First-principles data

r2SCAN+rVV10 gives N(ads) on H-precovered Co(0001) (fcc-site H, θ_H = 1 ML) (coverage 1.19 per nm², reacted: NH (with H from the surface, on Co)) (remark: not checked against measurements; other products may be lower) an energy of reactive adsorption from the gas phase, negative for exothermic adsorption of -4.75 eV.
ωB97M-V//r2SCAN+rVV10 gives Si2H6 on unpassivated GaN(10-10) (coverage 1.01 per nm², reacted: split into Si2H4 (on N) and 2 × H (on Ga), 2 Si-H bonds opened) (remark: not checked against measurements; other products may be lower) an energy of reactive adsorption from the gas phase, negative for exothermic adsorption of -4.60 eV.
vdW-DF2 predicts that GaMe3 adsorbed on bare Re(0001) (coverage 0.95 per nm², reacted: split into GaCH3 (on Re) and 2 × CH3 (on Re), 2 Ga-C bonds opened) (remark: the same calculation in r2SCAN+rVV10 missed its lab check; other products may be lower) has an energy of reactive adsorption from the gas phase, negative for exothermic adsorption of -1.52 eV.
RPBE-D3//r2SCAN+rVV10 predicts that hexafluorobutadiene adsorbed on fluorinated bixbyite Y2O3(111), with 3.1 bridging F per nm² (coverage 0.52 per nm², reacted: split into C4F4 (on O and Y) and 2 × F (on Y), 2 C-F bonds opened) (remark: not checked against measurements; other products may be lower) has an energy of reactive adsorption from the gas phase, negative for exothermic adsorption of -2.43 eV.
RPBE-D3//r2SCAN+rVV10 predicts that SiH(NMe2)3 adsorbed on hydroxylated bixbyite In2O3(111), with 3.4 bridging OH per nm² (coverage 0.56 per nm², reacted: split into SiC4H12N2 (on O) and C2H7N (unbound), 1 Si-H and 1 Si-N bonds opened and 1 N-H bond formed) (remark: not checked against measurements; electrons probably enter the slab's conduction band, so it's sensitive to the cell and method; other products may be lower) has an energy of reactive adsorption from the gas phase, negative for exothermic adsorption of -2.29 eV.
rev-vdW-DF2 predicts that the SiH3(NiPr2) + bare TiN(111) (Ti-terminated) system (coverage 1.08 per nm², reacted: split into SiC6H14N (on Ti) and 3 × H (on Ti), 2 Si-H and 1 C-H bonds opened) (remark: the same calculation in r2SCAN+rVV10 missed its lab check; other products may be lower) has an energy of reactive adsorption from the gas phase, negative for exothermic adsorption of -5.97 eV.
ωB97M-V//r2SCAN+rVV10 gives atomic N adsorbed on β-Si3N4(10-10) carrying NH2 (4.5 per nm²) and NH (4.5 per nm²) (coverage 0.76 per nm², reacted: N2H2 (with NH2 from the surface, on Si)) (remark: not checked against measurements; other products may be lower) an energy of reactive adsorption from the gas phase, negative for exothermic adsorption of -2.43 eV.
ωB97M-V//r2SCAN+rVV10 predicts that O3 on the bare (11-20) face of 4H-SiC (coverage 0.93 per nm², reacted: split into 3 × O (on Si), 2 O-O bonds opened) (remark: the same calculation in r2SCAN+rVV10 missed its lab check; other products may be lower) has an energy of reactive adsorption from the gas phase, negative for exothermic adsorption of -10.19 eV.